DFT results

According to HSE06, N-on-O substitutional defect near the amorphous Al2O3/amorphous InGaZn4O7 heterointerface (6.4 Å from interface 1 in a-InGaZn4O7, coordinated by 1 Ga, 1 In and 2 Zn) (remark: one site in one model; this method missed its lab check) has an isotropic 14N hyperfine parameter at the most spin-polarized atom in charge state +2 of 38.5 MHz. At the HSE06 level, V_O with NH added, near the amorphous SiO2/amorphous InGaZnO4 interface (within non-crystalline SiO2, 0.3 Å from interface no. 1) (remark: one site in one model; the passivant doesn't stay bonded at the defect; this method missed its lab check) shows an isotropic 14N hyperfine parameter at the most spin-polarized atom in charge state +3 of 22.0 MHz. According to HSE06, a Ga vacancy near the interface of pseudomorphic Al0.25Ga0.75N on GaN(0001) (6.2 Å into the GaN from interface 1, the Ga face, (0001), of GaN against Al0.25Ga0.75N, at a site bonded to 4 N) (remark: one site in one model; this method missed its lab check) has an isotropic 14N hyperfine parameter at the most spin-polarized atom in charge state -2 of 38.4 MHz.